Computed values

(10-10) Hf6ZnSn2 surface in P-62m, hexagonal, 19.8 Å thick film by HSE06 hybrid DFT -> WF 4.01 eV
(10-11) Hf4C3 surface in R-3m, rhombohedral, 11.3 Å thick film by r2SCAN meta-GGA -> WF 4.31 eV
(1 0 0) HfTiSi4 surface in Pmma, orthorhombic, 9.0 Å thick film by HSE06 hybrid DFT -> WF 4.49 eV
ZrTaSi in P4/nmm, (100) surface, 9.5 Å film by r2SCAN+SOC -> WF 4.04 eV